Calculations on Rb4Sm3BiSe8 (R-3m) with r²SCAN+rVV10 yield an electron mass (in the ab plane) of 0.64 m_e and an electron mass (along c) of 0.78 m_e.
Calculations on aphthitalite (tripotassium sodium disulfate) with r2SCAN yield an electron mass (in the ab plane) of 0.53 m_e and an electron mass (along c) of 0.51 m_e.
With r²SCAN+rVV10, we obtain for CuIn3Sb2Te2 (P-4m2) an electron mass (in the ab plane) of 0.030 m_e and an electron mass (along c) of 0.029 m_e.
With r²SCAN+rVV10, we obtain for Tl2LaAcS4 (P2/m) an electron mass (at 6° from a) of 1.3 m_e, an electron mass (along b) of 1.7 m_e and an electron mass (at 6° from the normal to the ab plane) of 1.8 m_e.